First-principles data

| Compound | Symmetry | Case | Method | Remark | E_vac − E_F [eV] |
|---|---|---|---|---|---|
| FeNi2 intermetallic | P-62m, no. 189 | (10-10) face, slab thickness = 17.6 Å | MS-PBEl | - | 4.60 |
| IrPtSn4 intermetallic | P4/mmm, no. 123 | (101) face, slab thickness = 7.4 Å | HSE06 hybrid DFT | doubtful | 4.19 |
| BaZn2Al | R3m | (11-20) surface, 8.7 Å film | rMS-RPBEl | - | 2.60 |
| Pt2Te | P63/mmc | (0001) surface, 13.0 Å film | r2SCAN meta-GGA | - | 4.94 |
| HfPo | Fm-3m, no. 225 | (001) face, slab thickness = 5.9 Å | GAM | - | 3.60 |
| PtAu4Ag intermetallic | Cmc2_1, no. 36 | (010) face, slab thickness = 14.8 Å | DFT (PBEsol) | doubtful: this method may have relaxed the cell to another structure than the given one | 5.09 |
| NiAu2Zn intermetallic | P4mm, no. 99 | (110) face, slab thickness = 4.0 Å | DFT (PBEsol) | - | 4.98 |
| YbMn2Ge2 (ytterbium manganese germanide) | I4/mmm, no. 139 | (100) face, slab thickness = 7.8 Å | DFT (PBEsol) | - | 4.07 |
| Ti8C2N3 | C2/m, no. 12 | (110) face, slab thickness = 5.1 Å | DFT (PBEsol) | - | 3.53 |
| BaSrPtGe (barium strontium platinum germanide) | R3m, no. 160 | (11-20) face, slab thickness = 8.8 Å | HSE06 hybrid DFT | - | 2.66 |
| Pd8In | I4/mmm | (110) surface, 11.8 Å film | BEEF-vdW | - | 5.19 |
| Au3Sn2Sb2 | C2/m | (110) surface, 8.1 Å film | vdW-DF3-opt1 | - | 4.57 |
| Pt3Sn4 intermetallic | C2/m, no. 12 | (001) face, slab thickness = 10.8 Å | MS-PBEl | - | 4.47 |
| SiP | - | neutral P-on-Si antisite (P_{Si}) in a sheet, calculated in a cell of 64 atoms | HSE06 hybrid DFT | - | 4.35 |
| Hf4NiGe4 | C2/m | (110) surface, 13.8 Å film | HSE06 hybrid DFT | - | 4.54 |
| ScV4Ru5 intermetallic | P4/mmm, no. 123 | (110) face, slab thickness = 8.5 Å | HSE06 hybrid DFT | - | 4.59 |
| Cu3Si2 (copper silicide) | R-3m, no. 166 | (10-11) face, slab thickness = 6.9 Å | DFT (PBEsol) | - | 4.54 |
| TiFeP (titanium iron phosphide) | P-62m, no. 189 | (10-10) face, slab thickness = 10.2 Å | DFT (PBEsol) | - | 3.77 |
| Mn2Ag2AlS6 (manganese silver aluminum sulfide) | C2/m, no. 12 | (010) face, slab thickness = 15.2 Å | HSE06 hybrid DFT | - | 5.59 |
| Mg4HfAg5 intermetallic | P4/mmm, no. 123 | (101) face, slab thickness = 12.5 Å | HSE06 hybrid DFT | - | 3.81 |
| Sr2Pd intermetallic | I4/mcm, no. 140 | (100) face, slab thickness = 11.1 Å | r2SCAN+D3(BJ)-ATM | - | 2.37 |
| CeRuSi3 | I4mm | (100) surface, 6.2 Å film | HSE06 hybrid DFT | - | 4.15 |
| VPd2Cu | P4/mmm | (110) surface, 5.8 Å film | DFT-LDA | - | 4.85 |
| Sc2NiAs | - | (010) film, about 9 Å thick (on the ordered crystal's own axes), with Pt for the outermost Ni | DFT (PBEsol) | - | 4.04 |